Ti3AsSe3 (space group P63/m); r2SCAN meta-GGA; ΔH_f -1.28 eV/atom
(010) Hg2CdSTe2 surface (space group Cmc21, orthorhombic), t_film = 7.7 Å; r2SCAN meta-GGA; EA 4.22 eV
Hf3Ge2 (space group P4/mbm, tetragonal), Co on the Hf site (4-fold site), 1/18 substitution; r2SCAN meta-GGA; substitution energy 1.59 eV
PdRh2La2 (space group P4/mbm, tetragonal); HSE06 hybrid DFT; density of states within about 0.2 eV of the Fermi energy 0.308 states/eV per atom
Li2NiO2, (0001) film, about 10 Å thick; HSE06 hybrid DFT; calculated bandgap energy 3.19 eV
Pd12AgSn3 (space group P4/mmm); r2SCAN meta-GGA; unit-cell edge length a 4.007 Å; unit cell dimension c 15.84 Å
CsK2Cl3 (space group Immm), (010) surface, 6.6 Å film; HSE12; calculated bandgap energy 6.30 eV
ZrClBr2 (space group Cmcm, orthorhombic); SCAN+rVV10 (remark: doubtful: the cell's symmetry or starting geometry may have kept it from a lower structure); calculated bandgap energy 0.00 eV